{"compound": "orthorhombic Al2TaAsO8", "space_group": "No. 65", "method": "DFT-HSE06", "CBM effective mass [m_e]": 0.65}
{"compound": "rhombohedral CdGa4P4Se", "space_group": "No. 160", "method": "HISS", "CBM effective mass [m_e]": 0.31}
{"compound": "triclinic ordered Zr0.25Ti0.75S2", "space_group": "No. 1", "method": "DFT-r2SCAN", "CBM effective mass [m_e]": 0.73}
{"compound": "triclinic CdSc2SeTe3", "space_group": "No. 1", "method": "DFT-PBEsol", "CBM effective mass [m_e]": 0.90}
{"compound": "YInOSe2", "space_group": "P4/nmm", "method": "PBEsol+U", "CBM effective mass [m_e]": 0.16}
{"compound": "tetragonal CuAl2BiSe2", "space_group": "No. 119", "method": "mBJ", "CBM effective mass [m_e]": 0.11}
{"compound": "tetragonal Hf2PtNiGe2", "space_group": "No. 115", "method": "DFT-r2SCAN", "CBM effective mass [m_e]": 0.67}
{"compound": "trigonal Hf2PtS2Se4", "space_group": "No. 156", "method": "GAM", "CBM effective mass [m_e]": 0.59}
{"compound": "monoclinic LuSbO4", "space_group": "No. 12", "method": "SCAN+rVV10", "CBM effective mass [m_e]": 0.49}
{"compound": "In2Ga3P3Te2Se", "space_group": "Pmm2", "method": "HISS", "remark": "doubtful", "CBM effective mass [m_e]": 0.19}
{"compound": "NaTaF6", "space_group": "Fm-3m", "method": "DFT-PBEsol", "remark": "doubtful", "CBM effective mass [m_e]": 7.41}
{"compound": "Hf2ZrTiS8", "space_group": "Pm", "method": "rVV10", "remark": "doubtful", "CBM effective mass [m_e]": 0.63}